## (110)-oriented TaPd2Zn surface [P4/mmm], 8.0 Å film
r²SCAN+SOC results
work function Φ: 4.51 eV

## La2Ni2GeSi [P-6m2]
PBEsol results
bulk modulus K: 97 GPa

## A15 V3Sb [Pm-3n], Bi substituting for Sb, 1 in 8
vdW-DF-cx results
electronic DOS in a window of about ±0.4 eV centered on the Fermi energy: 0.842 states/eV per atom

## strontium orthostannate [P42/ncm], vanadium incorporated on the Sn sublattice, 1 in 4
r2SCAN results
cell spin magnetic moment: 1.001 μB
maximum local spin moment: 0.973 μB

## manganese tungstate [P-1], neutral antisite Mn on the W sublattice (MnW), 36-atom cell
HSE06 results
electronic DOS in a window of about ±0.4 eV centered on the Fermi energy: 0.000 states/eV per atom
cell spin magnetic moment: 3 μB
maximum local spin moment: 4.437 μB

## (010)-oriented Ca2Fe2Ge2N surface [C2/m], 9.8 Å film
SevenNet-l3i5 (machine-learned potential) results
surface energy σ: 1.02 J m-2

## InZnBr3 [P1], Hg incorporated on the Zn sublattice (HgZn) (site 1 of 2), 1 in 6
TPSSh results
computed largest gap near EF: 2.451 eV
computed energy separation between the highest filled and lowest empty states: 2.451 eV

## RuNi4Al5 [C2/m]
PBEsol results
electronic DOS in a window of about ±0.2 eV centered on the Fermi energy: 0.490 states/eV per atom
Voigt–Reuss–Hill shear modulus: 74.43 GPa
E_VRH: 196.3 GPa
Poisson's ratio (Hill): 0.319
longitudinal acoustic velocity (polycrystalline average): 6.573 km/s
polycrystalline shear wave velocity: 3.390 km/s

## Sc3InS [R-3m], Ge incorporated on the In sublattice (GeIn), 1 in 7
r2SCAN results
relative change in volume per atom: -0.141 %

## C15 TiCo2 [Fd-3m], Na substituting for Ti, 1 in 8
BEEF-vdW results
substitutional energy: 2.80 eV

## (001)-oriented aluminum niobate surface [P2/c], 9.7 Å film
PBEsol results
computed energy band gap: 2.70 eV

## SnGe3 [Pmm2], neutral Ge monovacancy (VGe) (next to 2 Ge and 2 Sn), 32-atom cell, Sn-rich
MACE-MPA-0 (machine-learned potential) results
formation energy: 1.16 eV

## CaWO4 [C2/c], Ba substituting for Ca, 1 in 4
BEEF-vdW results
computed largest gap near EF: 4.203 eV
computed energy separation between the highest filled and lowest empty states: 4.203 eV

## Mg5Hf3 [P4/mmm]
PET-OMat-S (machine-learned potential) results
single-crystal elastic constant C44: 39.32 GPa
Poisson's ratio (Hill): 0.274
longitudinal acoustic velocity (polycrystalline average): 3.854 km/s
polycrystalline shear wave velocity: 2.151 km/s
Debye temperature ΘD from the average sound velocity: 252.7 K

## Ag2Cu7 [I4/mmm], (110) surface, 3.9 Å film
HSE06 results
work function Φ: 4.58 eV

## hcp Al [P63/mmc], (10-11) surface, 10.9 Å film
PBEsol results
electronic DOS in a window of about ±0.2 eV centered on the Fermi energy: 0.481 states/eV per atom

## ilmenite-type ZnTiO3 [R-3]
TASK results
computed largest gap near EF: 4.054 eV
computed energy separation between the highest filled and lowest empty states: 4.054 eV
experimental value: band gap = 3.1 eV

## (11-20)-oriented Ta3TiC2Sn2 surface [P3m1], 6.4 Å film
r2SCAN results
surface energy σ: 2.07 J m-2

## FeCo3 [Pm-3m]
HSE06 results
electronic DOS in a window of about ±0.4 eV centered on the Fermi energy: 0.426 states/eV per atom
spin polarisation near the Fermi level: -46.10 %
maximum local spin moment: 3.220 μB

## CdZnSeTe [Pm], Bi incorporated on the Te sublattice (BiTe) (next to 1 Cd and 3 Zn), 1 in 8
PBEsol results
computed largest gap near EF: 0.315 eV
computed energy separation between the highest filled and lowest empty states: 0.000 eV

## RhCu2Zn5 [C2/m], neutral antisite Rh on the Zn sublattice (RhZn) (next to 4 Cu, 2 Rh and 6 Zn), 32-atom cell
BEEF-vdW results
electronic DOS in a window of about ±0.4 eV centered on the Fermi energy: 0.310 states/eV per atom

## Li2TeI6, Sb incorporated on the Te sublattice (SbTe) in a sheet, 1 in 7
WC results
cell spin magnetic moment: 0.997 μB
maximum local spin moment: 0.109 μB

## trirutile Ta2VO6
SCAN+rVV10 results
remark: not the ground state
maximum local spin moment: 2.447 μB

## (100)-oriented TiMoCu surface [P4/nmm], 6.2 Å film
PBEsol results
work function Φ: 3.87 eV

## GdPdBi, slab cut parallel to the (110) plane, about 12 Å thick
HSE06 results
electronic DOS in a window of about ±0.2 eV centered on the Fermi energy: 0.077 states/eV per atom
spin polarisation near the Fermi level: 46.97 %
maximum local spin moment: 7.057 μB

## 2H-SiC [P63mc]
TPSS results
computed largest gap near EF: 2.370 eV
computed energy separation between the highest filled and lowest empty states: 2.370 eV
experimental value: band gap = 3.2 eV (2H)

## SnPtS2Te2 [P3m1], Br incorporated on the S sublattice (BrS) (site 1 of 2), 1 in 8
LDA results
remark: doubtful: it includes the strain energy of another functional's geometry
substitutional energy: -0.35 eV

## Sc3Hf [Pmmn]
PBEsol results
computed energy band gap: 0.00 eV

## Ti4NiGaN2 [P-6m2]
HSE06 results
remark: doubtful: it includes the strain energy of another functional's geometry
heat of formation: -1.16 eV atom⁻¹

## Mn3Fe4Co [Pmm2]
MEAM (force field) results
bulk modulus K: 167 GPa

## Si7C3Ge4 [P1], Bi incorporated on the Si sublattice (BiSi) (site 6 of 7), 1 in 14
r2SCAN results
electronic DOS in a window of about ±0.4 eV centered on the Fermi energy: 0.101 states/eV per atom

## LaCoNi [P-6m2]
HSE06 results
electronic DOS in a window of about ±0.4 eV centered on the Fermi energy: 0.431 states/eV per atom